{"formula": "amorphous multicomponent oxide with In, Ga and Zn cations in a mole ratio of 1:1:4", "case": "Ga atom (neighbours O at 1.83, 1.85 and 1.87 Å; H at 1.61 Å; nearest metal Zn at 3.02 Å; 1.61 Å from the defect) at an O vacancy holding one H (charge +1; as H on metal; the missing O was bonded to 2 Ga and 2 Zn; nearest metals Ga at 1.8 Å, Ga at 1.9 Å, Zn at 2.5 Å, Zn at 2.7 Å and Zn at 3.3 Å)", "xc": "LAK ΔSCF on r2SCAN geometries", "remark": "not checked against measurements; a learned potential made the glass; includes a lasting rearrangement of the glass; without the cell's charged background, about 0.2 eV higher per unit of positive charge", "core-level Ga 2p binding-energy shift (relative to its element's mean in the defect-free film) [eV]": 0.29}
{"formula": "amorphous In-Ga oxide (In:Ga = 1:1)", "case": "Ga atom (with a share of the trapped electrons; neighbours O at 1.87, 2.08 and 2.11 Å; nearest metal In at 2.96 Å; 3.32 Å from the defect) at an O vacancy holding one H (charge -1; as H on metal; the missing O was bonded to 3 In and 1 Ga; nearest metals Ga at 1.9 Å, In at 2.4 Å, In at 2.6 Å, In at 2.7 Å and In at 3.1 Å)", "xc": "LAK ΔSCF on r2SCAN geometries", "remark": "not checked against measurements; a learned potential made the glass; it may ionize in a larger cell; metals trap two of the electrons, and in HSE06 such forms are almost never as stable as charge +1; includes a lasting rearrangement of the glass; without the cell's charged background, about 0.2 eV higher per unit of positive charge", "core-level Ga 2p binding-energy shift (relative to its element's mean in the defect-free film) [eV]": -0.74}
{"formula": "a-In-Ga-O (cation ratio In:Ga = 1:2)", "case": "Ga atom (neighbours O at 1.89, 1.89, 1.91, 2.00 and 2.07 Å; nearest metal Ga at 3.08 Å; 2.56 Å from the defect) at interstitial H (charge +1; as a hydroxyl; nearest metals Ga at 2.3 Å, Ga at 2.5 Å, Ga at 2.6 Å, In at 2.8 Å and In at 2.9 Å)", "xc": "r2SCAN ΔSCF", "remark": "not checked against measurements; a learned potential made the glass; without the cell's charged background, about 0.2 eV higher per unit of positive charge", "core-level Ga 2p binding-energy shift (relative to its element's mean in the defect-free film) [eV]": 0.17}
{"formula": "rutile titanium dioxide", "sg": "P42/mnm", "case": "gallium–gallium complex (Ga_{Ti}–Ga_{Ti}), charge -2, atom: Ga with 6 O at 1.95 to 1.99 Å, part of the defect", "xc": "r2SCAN ΔSCF", "remark": "such values missed their lab check, which had only other elements", "core-level Ga 2p binding-energy shift (relative to Ga on Ti's site at charge -1) [eV]": -0.05, "initial-state part of the Ga 2p shift (relative to Ga on Ti's site at charge -1) [eV]": -0.05, "final-state (screening) part of the Ga 2p shift (relative to Ga on Ti's site at charge -1) [eV]": 0.00}
{"formula": "amorphous multicomponent oxide with In, Ga and Zn cations in a mole ratio of 1:4:1", "case": "Ga atom (with a share of the trapped electrons; neighbours O at 1.91, 1.95 and 1.95 Å; nearest metal Ga at 2.48 Å; 4.45 Å from the defect) at an O vacancy holding one H (charge -1; as H on metal; the missing O was bonded to 1 In and 3 Ga; nearest metals Ga at 1.8 Å, Ga at 2.0 Å, In at 2.5 Å, Ga at 2.5 Å and Ga at 3.1 Å)", "xc": "HSE06 ΔSCF on r2SCAN geometries", "remark": "not checked against measurements; a learned potential made the glass; metals trap two of the electrons, and in HSE06 such forms are almost never as stable as charge +1; without the cell's charged background, about 0.2 eV higher per unit of positive charge", "core-level Ga 2p binding-energy shift (relative to its element's mean in the defect-free film) [eV]": -0.66}
{"formula": "amorphous Al2O3 film on amorphous InGaZnO4", "case": "Ga atom (bonded to 4 O at 1.87 to 1.92 Å; 3.3 Å from the defect's centre; 0.5 Å into the amorphous InGaZnO4 from the interface) at a Ga vacancy with added 2 H (charge +1; 2.0 Å into the amorphous InGaZnO4 from the interface) in a stack", "xc": "HSE06 ΔSCF", "remark": "atoms' shifts narrowly missed their lab check; one small model of the interface; includes a wider rearrangement of the stack", "core-level Ga 2p binding-energy shift (relative to the same atom without the defect) [eV]": -0.10}
{"formula": "amorphous Al2O3 film on amorphous InGa3Zn2O8", "case": "Ga atom (bonded to 5 O at 1.85 to 2.29 Å; bonded to the added O; 1.4 Å into the amorphous InGa3Zn2O8 from the interface) at interstitial O (charge -2; 0.8 Å into the amorphous InGa3Zn2O8 from the interface) in a stack", "xc": "r2SCAN ΔSCF on HSE06 geometries", "remark": "atoms' shifts narrowly missed their lab check; one small model of the interface; includes a wider rearrangement of the stack; atoms move off their sites", "core-level Ga 2p binding-energy shift (relative to the same atom without the defect) [eV]": -0.81}
{"formula": "amorphous multicomponent oxide with In, Ga and Zn cations in a mole ratio of 2:3:1", "case": "Ga atom (neighbours O at 1.82, 1.91 and 1.92 Å; H at 1.61 Å; nearest metal Ga at 2.87 Å; 1.62 Å from the defect) at an O vacancy holding one H (charge +1; as H on metal; the missing O was bonded to 2 Ga and 1 Zn; nearest metals Ga at 1.7 Å, Ga at 1.7 Å, Zn at 2.6 Å, Ga at 3.5 Å and Zn at 3.5 Å)", "xc": "LAK ΔSCF on r2SCAN geometries", "remark": "not checked against measurements; a learned potential made the glass; includes a lasting rearrangement of the glass; without the cell's charged background, about 0.2 eV higher per unit of positive charge", "core-level Ga 2p binding-energy shift (relative to its element's mean in the defect-free film) [eV]": 0.25}